{"compound": "InGaZnO4 (indium gallium zinc oxide)", "space_group": "P2/m, #10", "system": "zinc-site vacancy paired with a tungsten-on-indium substitution, Ga and Zn ordered in rows, charge 0, spin 1/2, on the In site with 6 O at a mean 2.19 Å, about C1 symmetry, nucleus: W with 7 O at 1.87 to 2.60 Å, part of the defect and with the most spin", "method": "HSE", "remark": "transition-metal guests' couplings missed their lab check; sensitive to the k-mesh; the orbital term is left out, and may be large; the isotropic part lacks core polarization; in a test radical the isotropic part was over 25% off the all-electron value", "¹⁸³W anisotropic HFCC (A∥ − A_iso)/2 [MHz]": -33.6}